DFT results

Crystal & Symmetry & Case & Method & Mean density of states in a window of roughly ±0.4 eV centred on E$_{F}$ [states/eV per atom] \\
\hline
Co$_{2}$LuLaSi$_{2}$ & No. 74 & ε_[100] = +2.4%, uniaxial & rVV10 & 0.700 \\